compound  space group  system  functional  remark  result
hexagonal Ni3Sn  -  -  RPBE + Boltzmann transport  the same calculation in r2SCAN missed its lab check  phonon-limited resistivity at 295 K (along a) 19.6 μΩ cm; phonon-limited resistivity at 295 K (along c) 7.58 μΩ cm; phonon-limited resistivity at 295 K (averaged over directions) 12.8 μΩ cm
amorphous InGaZnO4  -  Ga atom (bonded to 5 O; to 4 O without the defect; 3.48 Å from the defect) at an O vacancy (charge +2; the missing O was bonded to 1 In and 3 Zn; nearest metals Zn at 2.0 Å, In at 2.2 Å, Zn at 2.4 Å, Zn at 2.7 Å and Zn at 3.3 Å)  HSE06 on r²SCAN geometries  such values missed their lab check; a learned potential made the glass; includes a lasting rearrangement of the glass; the sign means little, as η is near 1  quadrupole coupling C_Q of ⁷¹Ga -16.2 MHz
HCOOH adsorbed on amorphous SiO2 (OSiMe3: 2.1 nm⁻², OH: 2.1 nm⁻²)  -  coverage 0.69 per nm², reacted: C2H5O2 (with CH3 from the surface, on Si)  rev-vdW-DF2//r²SCAN+rVV10  not checked against measurements; one small patch, and a learned potential made the glass; the surface is metastable, as it has a lower form; other products may be lower  reactive adsorption energy from the gas (negative if exothermic) -1.14 eV
addition channel of the gas-phase WO2Cl2 + HI reaction leading to WO(OH)Cl2I  -  -  transition-state theory with Eckart tunneling on ωB97M-V//ωB97X-D3(BJ)  not checked against measurements; part of the path wasn't followed, so the barrier may be higher; may be far slower at low pressure  log10 of the rate constant in cm³ molecule⁻¹ s⁻¹ (100 °C, high-pressure limit) -20.4; log10 of the rate constant in cm³ molecule⁻¹ s⁻¹ (200 °C, high-pressure limit) -19.0; log10 of the rate constant in cm³ molecule⁻¹ s⁻¹ (300 °C, high-pressure limit) -18.1; log10 of the rate constant in cm³ molecule⁻¹ s⁻¹ (400 °C, high-pressure limit) -17.4
one F dopant at a first-layer Mo lattice site of the Mo(110) slab  -  F relaxes off the site  r²SCAN+rVV10 on rescaled rev-vdW-DF2 geometries  the same calculation in rev-vdW-DF2 missed its lab check on pure metals; metastable, as the impurity lies lower away from the site  substitution energy (F taken from gaseous HF minus ½ H2, Mo returned to solid Mo) -0.21 eV; segregation energy (from the like site 4.4 Å deep, negative if this site is favored) -3.98 eV
otherwise H-covered 4H-SiC(0001)  -  reaction CH3Cl(g) → CH3* + Cl* (dissociative adsorption) at two neighbouring top atoms (bare Si and bare Si), 0.98 nm² cell  rev-vdW-DF2//r²SCAN+rVV10  not checked against measurements; its electronic state is in doubt  adsorption energy before reaction (negative if bound) -0.50 eV; reaction energy (from the separated reactants to the product) -4.74 eV
third transition state in the aqueous cleavage of the Si-N bond of Si(NH2)3-NHSiH3 (a cluster model of silicon nitride) by HF with acetic acid  -  3 further explicit waters, etchant at 1 mol/L, its parts already together, associative path; at this point: Si-N breaks  B3LYP-D4/C-PCM  -  Si-N distance (bond to the leaving group) 3.171 Å; magnitude of the imaginary frequency 79 cm-1
isolated neutral Na–I atom pair  -  lowest electronic state found, head-on collision, by centre-of-mass energy  scalar-relativistic PBE0  not checked against measurements  distance of closest approach (at 1 eV) 1.911 Å; distance of closest approach (at 3 eV) 1.809 Å; distance of closest approach (at 10 eV) 1.587 Å; distance of closest approach (at 30 eV) 1.299 Å; distance of closest approach (at 100 eV) 1.000 Å; distance of closest approach (at 300 eV) 0.766 Å
the reaction Al(CH3CH(CH3)O)(CH3)2* → Al(CH3CH(CH3)O)(CH3)* + CH3* on Al-terminated γ-TiAl(110)  -  -  harmonic transition-state theory on RPBE//rev-vdW-DF2  -  log10 of the forward rate constant in s⁻¹ (200 °C) 12.7; log10 of the forward rate constant in s⁻¹ (300 °C) 12.7; log10 of the forward rate constant in s⁻¹ (400 °C) 12.7; log10 of the backward rate constant in s⁻¹ (300 °C, per site at unit coverages) 9.7; log10 of the reaction probability per collision from the gas (300 °C) -0.9
gaseous AsN  -  name: arsenic mononitride  binary-encounter-Bethe (BEB) theory on Hartree-Fock orbitals with an ωB97M-V threshold  not checked against measurements  peak total electron-impact ionization cross section 5.27 Å²; electron energy at the peak of the ionization cross section 67 eV
the reaction H2O* + O* → 2 OH* on Ru(10-15)  -  -  RPBE//rev-vdW-DF2  not checked against measurements  reaction energy (each species adsorbed separately) -0.44 eV
N on O's site in amorphous Ga-Zn oxide (Ga:Zn = 2:1)  -  at an O site originally bonded to Ga at 1.83 Å, Ga at 1.94 Å, Zn at 2.09 Å  HSE06  a learned potential made the glass; not checked against measurements, and a related check on crystals missed; one site in one model  reaction energy of filling the O vacancy (negative if favourable) (from ½N2, charge 0 when empty and -1 when filled, Fermi level at the conduction band minimum) -0.20 eV; reaction energy of filling the O vacancy (negative if favourable) (from ½N2, charge +2 when empty and -1 when filled, Fermi level at the conduction band minimum) -1.59 eV
Si-doped, O-deficient polar orthorhombic Pca2_1 ZrO2 with Si on 6.25% of cation sites and uncompensated vacancies on 1.56% of O sites  -  stress-free, one quasi-random Zr30Si2O63 cell, lowest unconstrained path found for polarization reversal in 32 formula units  HSE06 on r²SCAN+rVV10 geometries  not checked against measurements; the saddle is unconfirmed; a path that begins at a vacancy wasn't tried  switching barrier 84.8 meV per formula unit
free-standing α-Al2O3(11-20) slab (corundum, R-3c) with 6 cation layers  -  indexed on a 4.8 × 4.8 × 13.0 Å cell, in-plane lattice relaxed, with areas as cut, bare  r²SCAN+rVV10  not checked against measurements; the k-mesh can miss a band edge  ionisation energy (mean of both faces) 7.30 eV; electron affinity (mean of both faces) 3.22 eV; calculated band gap (counting any surface states) 4.08 eV
tetragonal molybdenum silicide (MoSi2)  I4/mmm, no. 139  vacancy-assisted Cu migration, on Mo's site, paired with a vacancy of Mo  r²SCAN  this method missed its lab check; may not be converged with the cell's size; an upper bound  activation energy of diffusion at a fixed vacancy concentration 6.03 eV
gas-phase reaction VH4 → VH3 + H  -  -  ωB97M(2)//PBE0-D3(BJ)  not checked against measurements  bond dissociation enthalpy at 298 K 171.9 kJ/mol
magnesium-doped Hf0.5Zr0.5O2 in the polar Pca2_1 phase, Mg on 3.12% of cation sites with compensating V_O on 1.56% of O sites  -  (001) film at -1% biaxial strain, one quasi-random Zr16Hf15MgO63 cell  r²SCAN+rVV10  -  volume per cation site 33.05 Å³; mean polar displacement of the anions from their fluorite sites 0.280 Å; mean in-plane stress (positive if tensile) -4.7 GPa
clean Si-Co-Si trilayer-terminated CoSi2(111)  -  N atom (bonded to 2 C and Zr, and to Si of the surface; one of 3 alike) of intact adsorbed Zr(NEtMe)4, coverage 0.91 per nm²  r²SCAN ΔSCF on r²SCAN+rVV10 geometries  its lab check passed, but had no case like this  core-level N 1s binding energy (from the Fermi level, calibrated to one measured line) 398.78 eV
HfO2  Pca21  Gd on Hf's site, with the pure elements as reservoirs  rev-vdW-DF2 with HSE06 band edges  the guest's 4f shell is frozen; not checked against measurements  formation energy with Fermi level in mid gap 0.90 eV; most stable charge with Fermi level in mid gap -1 e
gaseous AlC6H16NO, the monomer of Al2(dmae)2(Me)4  -  from the crystal with space group Pccn, 4 formula units per primitive cell, hypothetical packing copied from the In analogue  rev-vdW-DF2  -  dipole moment 5.10 D; lowest harmonic wavenumber 56 cm-1
Ca and Zr co-doped wurtzite GaN (16.7% and 16.7% of cation sites, respectively)  -  stress-free, one quasi-random Ga32Ca8Zr8N48 cell  PBEsol  not checked against measurements  lattice constant a 3.356 Å; lattice constant c 5.292 Å
amorphous gallium zinc oxide (Ga:Zn = 1:5 in atomic ratio) with interstitial oxygen  -  at a site where it rests at charge 0 as a peroxide ion, with O bonded to Ga at 1.93 Å, Zn at 2.03 Å, Zn at 2.18 Å, and O bonded to Zn at 2.07 Å, Ga at 2.25 Å  DD-PBE0  a learned potential made the glass; not checked against measurements, and a related check on crystals missed; a single hole may be bound too weakly; one site in one model  effective correlation energy U -0.25 eV
amorphous mixed oxide of indium, gallium and zinc in the atomic proportions 1:1:2  -  O atom (bonded to 1 In and 3 Zn; 3.88 Å from the defect) at interstitial H (charge +1; as a hydroxyl; nearest metals Zn at 2.6 Å, In at 2.6 Å, In at 2.8 Å, Zn at 2.8 Å and Ga at 3.0 Å)  LAK on r²SCAN geometries  such values missed their lab check; a learned potential made the glass  quadrupole coupling C_Q of ¹⁷O -1.43 MHz
β-Si3N4(0001) with 6.0 NH2 and 6.0 NH per nm²  -  band of the symmetric N-H stretch of weakly hydrogen-bonded NH2 bonded to Si (3 modes per cell) at the reacting site before the step N-H* + Si(nPr)Cl3 → N-Si(nPr)Cl2* + HCl, 1.5 nm² cell  r²SCAN+rVV10  not checked against measurements  infrared intensity (per cell, field normal to the surface) 0.0 km/mol
Al2Ti  Cmmm  averaged over orientations, single crystal with fully diffuse surfaces, with the a axis shorter than b  RPBE + a Boltzmann size-effect model  not checked against measurements; its bulk resistivity comes from a calculation that missed its lab check  thin-film resistivity at 295 K (5 nm thick) 39.8 μΩ cm; thin-film resistivity at 295 K (10 nm thick) 30.3 μΩ cm; thin-film resistivity at 295 K (20 nm thick) 25.3 μΩ cm; thin-film resistivity at 295 K (50 nm thick) 22.3 μΩ cm
monoclinic (P21/c) ZrO2 with La on 3.12% of the cation sites and F on 1.56% of the anion sites  -  stress-free, one quasi-random Zr31LaO63F cell  HSE06 on r²SCAN+rVV10 geometries  not checked against measurements  energy relative to the polar Pca21 phase -55.1 meV per formula unit
elementary step NHNH* → 2NH* on the Rh(111) surface  -  -  harmonic transition-state theory on r²SCAN+rVV10//rev-vdW-DF2  the same calculation in rev-vdW-DF2 missed its lab check on barriers; the slab's lower magnetic state isn't used  log10 of the forward rate constant in s⁻¹ (200 °C) 5.1; log10 of the forward rate constant in s⁻¹ (300 °C) 6.5; log10 of the forward rate constant in s⁻¹ (400 °C) 7.4; log10 of the backward rate constant in s⁻¹ (300 °C, per site at unit coverages) -9.8; log10 of the reaction probability per collision from the gas (300 °C) 0.0
manganese at the coincidence-lattice interface of molybdenum (110) with the titanium-terminated (111) face of TiN  -  one solute atom per 0.98 nm², matched at 14:13 surface cells, rotated by 0.8°, TiN strained by 0.2% and -2.7%  PBEsol  the same calculation in r2SCAN missed its lab check; an idealized interface, with no sites tried inside the TiN  Rice-Wang change in the work of separation per solute atom (negative if embrittling) (solute on the TiN fracture surface) 0.72 eV
diamond cubic Si  -  Mg at a substitutional site, net spin 1 μB at charge -1 and 0 μB at charge -2  HISS  this method missed its lab check  transition level above valence band (-1/-2) 0.99 eV; transition level below conduction band (-1/-2) 0.43 eV
gaseous Sn(CH2SiMe3)Cl3  -  name: trichloro(trimethylsilylmethyl)tin  binary-encounter-Bethe (BEB) theory on Hartree-Fock orbitals with an ωB97M-V threshold  not checked against measurements  total electron-impact ionization cross section at 100 eV 25.0 Å²; total electron-impact ionization cross section at 200 eV 19.3 Å²; total electron-impact ionization cross section at 500 eV 11.1 Å²; total electron-impact ionization cross section at 1000 eV 6.66 Å²
gas-phase reaction e + BCl2(OH) → BCl(OH) + Cl⁺ + 2e  -  -  ωB97M-V//ωB97X-D3(BJ)  not checked against measurements  thermochemical threshold energy at 0 K 18.21 eV
alpha-GaN  -  interstitial N, charge 0, Cs symmetry, local vibrational mode: the 3rd highest of 4, in a phonon gap  r²SCAN  -  share of the mode's kinetic energy (on the defect's N) 0.43; share of the mode's kinetic energy (on an N 1.35 Å from the defect's N) 0.27; share of the mode's kinetic energy (on a Ga 1.89 Å from the defect's N) 0.06; share of the mode's kinetic energy (on a Ga 1.90 Å from the defect's N) 0.06; share of the mode's kinetic energy (on a nearby Ga) 0.05; angle of the motion from the c axis (for the defect's N) 80 degrees